First-principles data

Calculations on GeN8Y6Zn (space group P-42m) with PET-OMAD-S (machine-learned potential) yield a C44 of 24.28 GPa, an isotropic Poisson ratio (VRH) of 0.407, a longitudinal sound velocity vl (polycrystalline) of 5.430 km s⁻¹, a S-wave velocity of the polycrystalline material of 2.146 km s⁻¹ and a Debye temperature (elastic) of 286.1 K. Calculations on HfTa (space group Fd-3m) (on the lattice of HfW) with HISS yield a D(E) averaged from about 0.2 eV below to about 0.2 eV above EF of 1.121 states/eV per atom and a mean magnitude of the group velocity on the Fermi surface of 4.740 10⁵ m/s. Calculations on CN4Ti2 (space group P-3m1) with PBEsol on HSE06 bands with spin–orbit coupling yield a spherically averaged electron mobility μn (300 K) of 26.45 cm²/Vs, a μe in the basal plane at 300 K of 36.64 cm²/Vs, a μn (∥ c, T = 300 K) of 6.056 cm²/Vs, a Tr(μh)/3 at T = 300 K of 28.66 cm²/Vs, a μh (⊥ c, 300 K) of 25.84 cm²/Vs and a μh along c at 300 K of 34.28 cm²/Vs. Calculations on Ca2RhAgN (space group P4/mmm) with DFT (PBEsol) yield an average volume per atom of 18.6 Å³/atom.